First-principles data

heavily doped Ge (Fd-3m) with Te substituting for 1.85% of the host atoms (8.1×10²⁰ cm⁻³), periodically repeated neutral dopants, lattice constants fixed at the undoped r2SCAN values | r2SCAN (remark: rough, as the carriers share unlike valleys) | mean linear lattice strain if the cell were freed 0.589 % | linear lattice strain per dopant density 7.27 Å³
gas-phase reaction Mo(vinyl)F5 → MoF5 + vinyl | a collision-limit estimate on CCSD(T)//PBE0-D3(BJ) (remark: not checked against measurements) | log10 of an upper bound on the high-pressure rate constant in s⁻¹ (200 °C) 4.7 | log10 of an upper bound on the high-pressure rate constant in s⁻¹ (300 °C) 7.3 | log10 of an upper bound on the high-pressure rate constant in s⁻¹ (400 °C) 9.2